{"compound": "TaNbCrFe", "space_group": "P4mm, tetragonal", "method": "PET-OMat-S (machine-learned potential)", "formation energy [eV/atom]": -0.1}
{"compound": "Pt8Ag", "space_group": "P-31m", "system": "(0001) surface, 13.6 Å film", "method": "r2SCAN", "work function [eV]": 5.7}